monoclinic In3Al2P3Sb2(010) slab (Cm), 6.3 Å film by HSE => calculated energy gap 0.99 eV
Co3Si (I4/mcm), (101) surface, 8.0 Å film by HSE => calculated energy gap 0.00 eV [expt.: bulk Co3Si (phase not stated): band gap 0 eV (metallic, no gap)]
monoclinic Rh5NiIn6(001) slab (P2/m), 20.5 Å film by r²SCAN => calculated energy gap 0.00 eV
Nb8Ru, thin (101)-oriented layer, about 9 Å thick ({310} on the underlying cubic axes), with Ta for the outermost Nb by HSE => calculated energy gap 0.00 eV